DFT results

When O_i in amorphous InGaZnO4 (site hosting a peroxide anion at net defect charge 0, cation–O distances 1.88 Å (Ga) and 1.98 Å (Zn) for one atom, 2.02 Å (Zn) and 2.45 Å (In) for the other) is calculated with r2SCAN (remark: a learned potential made the glass; not checked against measurements, and a related check on crystals missed; a single hole may be bound too weakly; one site in one model; includes a lasting rearrangement of the glass), the effective Hubbard correlation energy U of the defect is -0.35 eV.